At the r²SCAN+rVV10 level, PbBiSe₂F [Pnma] shows a ΔHf of -1.1 eV per atom. At the hybrid DFT (HSE06) level, Rb₂Be₄SiAs₂ [P2/m] shows a theoretical energy band gap of 1.5 eV. According to DFT (r2SCAN), cubic elpasolite Cs₂NaLaBr₆ has a density of 3.86 g cm⁻³, a decomposition energy ΔEd (compound minus competing phases) of 14 meV atom⁻¹ and a cohesive energy per atom of 3.56 eV per atom. In the lab, Cs2NaLaBr6 (elpasolite) shows a density of 3.93 g/cm³ (single crystal, Ce-doped). According to DFT (r2SCAN), U₄TiC₃ [R3̄m] has a density of 14.81 g cm⁻³, a decomposition energy ΔEd (compound minus competing phases) of 84 meV atom⁻¹, a cohesive energy per atom of 6.52 eV per atom and a density of states at the Fermi level of 1.19 per eV per atom.